Computed values

compound, space group, case, functional, remark, result
amorphous-phase InGaZnO₄, -, "O atom (bonded to 2 In, 1 Ga and 1 Zn; 3.08 Å from the defect) at an O vacancy holding two H (charge +2; as one H on metal and a hydroxyl; the missing O was bonded to 3 In and 1 Zn; nearest metals In at 2.0 Å, In at 2.3 Å, In at 2.4 Å, Zn at 2.4 Å and Zn at 3.0 Å)", r²SCAN, "not checked against measurements; a learned potential made the glass; without the cell's charged background, about 0.2 eV higher per unit of positive charge; with the core hole its sign may differ", "O 1s binding energy shift in the initial-state approximation, relative to the O mean in the pristine film 0.37 eV; O 1s BE shift (initial state only, same atom, defective minus pristine) 0.14 eV"
"surface reaction SiHCl₃_ads → SiCl₃_ads + H_ads on CoSi(100), Co/Si termination", -, -, RPBE//rev-vdW-DF2, it probably has a faster way to split; an earlier saddle may be higher; further bonds break past the saddle, TS energy vs. gas-phase reactant 0.04 eV
Σ5 (210)[001] symmetric tilt CSL boundary in L1₂ Al₃Sc with Al substituted by P, -, solute coverage of one atom per 1.12 nm², r²SCAN, not checked against measurements, impurity segregation energy at the most favourable site with respect to a substitutional lattice site in bulk Al₃Sc (negative = exothermic) -0.97 eV
N substituting for one Si atom at a depth of 4.1 Å in Si-terminated NbSi₂(101̄2), -, nitrogen relaxes away from the ideal site, rev-vdW-DF2, -, height of the nitrogen atom over the uppermost atoms of the pristine surface -3.18 Å; deviation of the nitrogen atom from the regular lattice position 1.21 Å; closest nitrogen–silicon contact distance 1.83 Å; closest nitrogen–niobium contact distance 1.96 Å; QTAIM charge of N -1.58 e; maximal displacement magnitude among host atoms 0.20 Å
an extra O atom in amorphous Al60Ti40, -, "in one cell, at the highest saddle of the easiest endless path, with nearby atoms Al 1.83, Al 1.86, Ti 1.96, Ti 2.47 Å away, without zero-point energy", PBEsol on rescaled r2SCAN geometries, not checked against measurements; for H in metallic glasses such barriers are mostly above the measured ones; a learned potential made the glass, permeation activation energy E_P per atom relative to O₂ gas in its triplet state -3.17 eV; activation energy for diffusion 1.60 eV
L12 TaIr₃, "Pm3̄m, cubic", -, TASK, not checked against measurements, spin-summed Fermi surface area 22.3 Å⁻²; average Fermi velocity 8.47 ×10⁵ m/s; Fermi-level DOS per atom 0.259 states/(eV atom)
cubic SrTiO3, Pm-3m, Sn on Sr's site, r2SCAN with HSE06 band edges, such peaks were too low in GaN, peak emission energy E_em for hole capture at charge 0 (if radiative) 0.62 eV
"yttrium and titanium co-doped monoclinic HfO₂ (P21/c) on 6.25% and 3.12% of cation sites respectively, with 1.56% of O sites vacant for charge compensation", -, "fully relaxed, single Hf₂₉Y₂TiO₆₃ SQS", r2SCAN+rVV10, not checked against measurements, ΔE relative to the polar Pca2_1 phase -40.6 meV per formula unit
clean (0001) facet of Ru, -, "tetrakis(dimethylamido)hafnium adsorbed on a full inhibitor layer of benzaldehyde (bound by benzaldehyde → C7H5O* + ½ H2; 2.5 per nm²), simulation cell cross-section 1.57 nm²", r2SCAN+rVV10, not checked against measurements, ΔE_ads for the molecularly adsorbed state (negative = stable) -0.94 eV
β-trisilicon tetranitride, -, "C in an interstitial position, charge 0, Cs symmetry, atom: the defect's C, with 1 N and 3 Si as neighbours", PBEsol at r2SCAN's lattice, -, Einstein frequency along the stiffest axis (all other atoms fixed) 837 cm⁻¹
gallium ad-atom on a free-standing GaS sheet one layer thick, -, -, dielectric-dependent range-separated hybrid r2SCAN, -, equilibrium charge state at midgap 1 e; highest thermodynamically stable charge state 1 e; lowest accessible stable charge state q -1 e
"amorphous mixed oxide of indium, gallium and zinc in the atomic proportions 1:4:1", -, "In atom (bonded to 6 O; 3.81 Å from the defect) at an O vacancy (charge +2; the missing O was bonded to 1 In and 2 Ga; nearest metals Ga at 1.7 Å, Ga at 2.1 Å, In at 2.8 Å, Zn at 3.0 Å and Ga at 3.4 Å)", r²SCAN, "such values missed their lab check, which had only other elements; a learned potential made the glass", ¹¹⁵In quadrupole coupling C_Q (eQV_zz/h) 249 MHz; EFG asymmetry parameter η 0.30
"NH₂/H-terminated AlN(101̄0) (one NH₂ on each surface Al, one H on each surface N)", -, "band of the scissor of NH2 bonded to Al (6 modes per cell) at the reacting site before the step N-H* + HfCl4 → N-HfCl3* + HCl, supercell cross-section 0.9 nm²", HSE06-D3(BJ), not checked against measurements, IR intensity per cell with the field normal to the surface 110 km/mol
O-site N dopant in amorphous InGaZnO (In/Ga/Zn = 2/1/1), -, "O site originally coordinated by two Ga (1.83, 1.88 Å) and one In (2.12 Å), Fermi level at the CBM, referenced to ½N₂ and ½O₂", HISS, "a learned potential made the glass; not checked against measurements, and a related check on crystals missed; one site in one model", E_f (q = +1) 5.94 eV; E_f (q = -1) 3.80 eV
bixbyite indium sesquioxide, -, "B in an interstitial position, under the most favourable growth conditions for the dopant, Δμ_B = -2.19 eV relative to the elemental phase", r2SCAN with HSE06 band edges + a hydrogenic model with r2SCAN's band mass, a lower state may be missing; not checked against measurements, "E_f(q = +2, E_F = E_VBM) -3.68 eV; E_f(q = +1, E_F = E_VBM) -1.18 eV; E_f(q = 0, E_F = E_VBM) 1.40 eV"
"solid Cu(C7H11N2)(C6H12) (C7H11N2 has SMILES CC([NH-])=CC1=NCCC1, C6H12 has SMILES C=CC(C)(C)C)", -, "molecular crystal, space group P212121, 4 formula units per primitive cell", rev-vdW-DF2, this method missed its lab check on differences between like compounds; this functional's sublimation energies depend on the pseudopotentials, "static sublimation energy without vibrational contributions 113.2 kJ mol⁻¹; latent heat of sublimation at 298 K, estimated by subtracting 2RT from the static energy 108.2 kJ mol⁻¹; cohesive energy of the crystal relative to unrelaxed molecules 115.9 kJ mol⁻¹; molecular relaxation energy (gas-phase minimum minus isolated molecule at its crystal geometry) -2.7 kJ mol⁻¹"
cubic diamond (carbon), -, "substitutional Mg atom neighboring a substitutional As atom, most stable geometry for each charge state", r²SCAN, -, "relaxation volume in charge state +1 with the Fermi level at the valence band maximum 17.7 Å3; relaxation volume in charge state +1 with the Fermi level at the conduction band minimum 18.5 Å3; dE_f/dε_∥ ((001) biaxial strain, tension positive, charge state +1, E_F = E_VBM) -887 meV/%; dE_f/dε for uniaxial stress ∥ [110] (ε > 0 in tension, q = +1, E_F = E_VBM, min. over orientations) -605 meV/%; strain coefficient of the formation energy (tension positive) for uniaxial loading along [110] with free lateral relaxation, most positive over orientations, charge +1, Fermi level at E_V -271 meV/%"
amorphous In-Ga-Zn oxide (In:Ga:Zn = 3:1:2), -, "O atom (bonded to 3 In and 1 Zn; to 2 In and 1 Zn without the defect; 3.70 Å from the defect) at an O vacancy holding one H (charge +1; as H on metal; the missing O was bonded to 3 In and 1 Zn; nearest metals Zn at 1.7 Å, In at 2.2 Å, In at 2.5 Å, In at 2.6 Å and In at 3.4 Å)", r²SCAN, such values missed their lab check; a learned potential made the glass; includes a lasting rearrangement of the glass, nuclear quadrupole coupling constant C_Q of ¹⁷O 2.44 MHz; EFG asymmetry parameter η 0.30
disilicon dinitride oxide, "Cmc2₁, orthorhombic", "H in an interstitial position neighboring a vacant O site, charge -2, C1 symmetry, local vibrational mode: the only one, mainly a stretch of Si-H", RPBE at r2SCAN's lattice, -, harmonic vibrational frequency 1824 cm⁻¹
LaNiSi₂, "Cmcm, orthorhombic", "structure optimized with r2SCAN, axes chosen so that b > a > c", LAK + Boltzmann transport with a constant mean free path, the same calculation in r2SCAN missed its lab check; so anisotropic that a polycrystal's value can lie far from the mean, n_H(295 K) from the magnitude of the mean Hall coefficient 3.29 ×10²² cm⁻³; Hall mobility per nm of mean free path at 295 K 1.24 cm² V⁻¹ s⁻¹
nitrogen vacancy in an O-rich TaN(001)/a-SiO₂/TaN(001) stack (4.0 additional O per nm²), -, "electrode plane in contact with the oxide, interface 1, first shell of 5 Ta, defect coverage 8.0×10¹³ cm⁻²", r²SCAN, one site in one model; not checked against measurements, "E_form (E_F = electrode Fermi level, μ referenced to molecular N₂) 2.47 eV"
molybdenum, "Im3̄m, cubic", "Al-F complex (substitutional Al and off-center substitutional F on two Mo sites), 108-site supercell, pair separation 2.45 Å, lattice-site separation 2.73 Å, 1 common host neighbor, F coordinated by 4 Mo", r²SCAN, -, V_rel(pair) − ΣV_rel(isolated defects) 0.2 Å3; largest shift in position of any host atom 0.10 Å; partial charge on aluminum from Bader analysis 1.02 e; nearest Al–Mo separation 2.69 Å; Al off-site displacement 0.09 Å; partial charge on fluorine from Bader analysis -0.81 e
Σ99 (557)[1-10] symmetric tilt grain boundary in fcc Au, -, -, r²SCAN, a lower structure may exist; may depend on the cell's size, shortest Au–Au interatomic distance 2.79 Å
Ta adlayer on the Si-terminated TaSi₂(101̄2) surface, -, cell cross-section 1.53 nm^2, r2SCAN+rVV10//rev-vdW-DF2, not checked against measurements; lies above a mixture of thinner and denser layers in rev-vdW-DF2, "average formation energy per adsorbate with respect to solid Ta, 2.0 adsorbates/nm² 0.73 eV"